Simulation summary

With rev-vdW-DF2, we obtain for CH3C(CH)CH2_ad on N-term. ε-TaN(10-11) a minimum adsorbate–surface C–Ta distance of 2.15 Å, a minimum adsorbate–surface H–Ta distance of 2.22 Å, a d(C–H) in the adsorbate of 1.14 Å and a max. C-C bond length (adsorbate) of 1.53 Å.